Simulation summary

At the MACE-MPA-0+D3(BJ) (machine-learned potential) level, lanthanum yttrium scandium oxide (La2YScO6) in P2_1/c ((001) plane strained biaxially by +1.6%) shows a volume of 14.5 Å³ per atom. According to PBEsol, Ca2Ir4InGe3 in P-4m2 (-1.2% uniaxial strain along [001]) has a density of states within about 0.2 eV of the Fermi level of 0.438 states/eV per atom, an energy relative to the unstrained cell of 0.611 meV/atom and a uniaxial stress, positive in tension of -1.216 GPa.